Calculated properties

## PtNiHf (P4/nmm)
r2SCAN meta-GGA results
ω_p: 3.89 eV
v_F,rms: 5.07 ×10⁵ m/s
ρ·λ: 17.9 ×10⁻¹⁶ Ω m²
minimum plasma frequency: 3.12 eV
largest intraband plasma frequency: 4.22 eV
product of resistivity and electron mean free path along the most favourable axis: 14.9 ×10⁻¹⁶ Ω m²

## Ga2AgCuCa (I-4m2)
r2SCAN meta-GGA results
Re(ε) at 633 nm: -13
absorptive part ε_2 of the complex permittivity for 633 nm light: 11

## Li5Mg2Ag5 (C2/m)
r2SCAN meta-GGA results
Ag 4d partial density of states at the Fermi level per eV per Ag atom: 0.028

## Co5MgSc2B2 (P4/mbm)
r2SCAN meta-GGA results
d_NN(Co–B): 2.03 angstrom
d_NN(Sc–B): 2.55 angstrom
d_NN(Mg–Co): 2.59 angstrom